Within DD-RSH-CAM, substitutional cadmium on the gallium site (CdGa) in CuAu-ordered GaAlAs$_2$ (ordered alloy) is found to have a distance from the Cd atom to its nearest neighbour, As (charge 0) of 2.59 Å, a displacement of the Cd atom from the lattice site (charge 0) of 0.01 Å, a distance from the Cd atom to its nearest neighbour, As (charge -1) of 2.59 Å and a displacement of the Cd atom from the lattice site (charge -1) of 0.01 Å. Substitutional cadmium on the aluminum site (CdAl) in AlAs (aluminum arsenide) was studied in HSE, where its distance from the Cd atom to its nearest neighbour, As (charge 0) equals 2.55 Å, its displacement of the Cd atom from the lattice site (charge 0) equals 0.07 Å, its distance from the Cd atom to its nearest neighbour, As (charge -1) equals 2.57 Å and its displacement of the Cd atom from the lattice site (charge -1) equals 0.04 Å.